Calculated properties

molybdenum dioxide in #225 by SCAN -> net magnetic moment 0.67 μB/atom
hafnium zirconium selenide (HfZrSe4) in #166 by MACE-MPA-0 (machine-learned potential) -> formation energy -1.09 eV/atom
gadolinium iron platinum antimonide (Gd3Fe2Pt5Sb4) in #12 by PBE+U -> lattice constant a 16.36 Å, lattice constant b 4.237 Å, lattice constant c 10.70 Å, β of the conventional cell 129.9 °
Pb4SSe3 in #74 by PW91 (remark: doubtful: the gap is so narrow that the bands may be inverted) -> mean electron effective mass 0.12 m_e